Computed values

ωB97X-D3(BJ) run on gaseous i-C3F7⁺, singlet, cation of: heptafluoroisopropyl radical finished: least positive Hirshfeld charge on one F atom = 0.00 e, most positive Hirshfeld charge on one F atom = 0.17 e, least positive Hirshfeld charge on one C atom = 0.26 e, most positive Hirshfeld charge on one C atom = 0.30 e
ωB97X-D3(BJ) run on gaseous C2F6⁻, doublet, much stretched, anion of: hexafluoroethane (remark: the ion is at best metastable) finished: least positive Hirshfeld charge on one F atom = -0.56 e, most positive Hirshfeld charge on one F atom = -0.10 e, least positive Hirshfeld charge on one C atom = -0.01 e, most positive Hirshfeld charge on one C atom = 0.15 e, lowest Hirshfeld spin population on one F atom = 0.00, highest Hirshfeld spin population on one F atom = 0.27
ωB97X-D3(BJ) run on gaseous C3F3⁻, singlet, anion of: trifluoropropargyl radical finished: least positive Hirshfeld charge on one F atom = -0.19 e, most positive Hirshfeld charge on one F atom = -0.14 e, least positive Hirshfeld charge on one C atom = -0.29 e, most positive Hirshfeld charge on one C atom = 0.03 e
ωB97X-D3(BJ) run on gaseous C5F10O, name: perfluoro(3-methyl-2-butanone) finished: least positive Hirshfeld charge on one F atom = -0.08 e, most positive Hirshfeld charge on one F atom = -0.07 e, least positive Hirshfeld charge on one C atom = 0.04 e, most positive Hirshfeld charge on one C atom = 0.23 e, Hirshfeld charge on the O atom = -0.17 e